DFT results

monoclinic Ga$_{2}$Al$_{2}$As$_{3}$Bi [Pm]
functional: GGA-PBE
V/N: 26.0 Å³/atom